DFT results

GGA-PBE run on wurtzite GaN (P63mc), +2% biaxial strain in the (0001) plane, other dimensions held finished: minimum optical phonon frequency ω_min at the Γ point (imaginary modes negative) = 137.6 1/cm, orientationally averaged electronic relative permittivity ε_r,∞ = 6.288, n_∞ (orientational average) = 2.508 [measured: unstrained GaN (P63mc): electronic permittivity 5.35; unstrained GaN (hexagonal, P63mc): refractive index 2.4]
PET-MAD-S 1.6 (machine-learned potential) run on V4C (#221) finished: minimum optical phonon frequency ω_min at the Γ point (imaginary modes negative) = 188.6 1/cm